Simulation summary

Task: estimate the r²SCAN+rVV10 result for Se substituting for O (site 2 of 4) in BiIO4 [Pca21] (1 in 16).
Answer: substitutional energy 2.94 eV

Task: estimate the OFR2 result for neutral fluorine at an interstitial site (Fᵢ) in ordered Sr₀.₅Ca₀.₅Ga₂O₄ [Imm2] (supercell size: 28 atoms, reference: pure elements) (remark: doubtful: it includes the strain energy of another functional's geometry).
Answer: defect formation energy -1.06 eV

Q: What does SevenNet-l3i5 (machine-learned potential) give for the (112̄0) face of Nb₄AlGeC₂ [P6̄m2] (6.3 Å thick film)?
A: The surface energy σ is 2.11 J m-2.

Task: estimate the DFT-HSE06 result for ordered Cd₀.₆Zn₀.₄Te [Cm].
Answer: V/N 32.7 Å^3/atom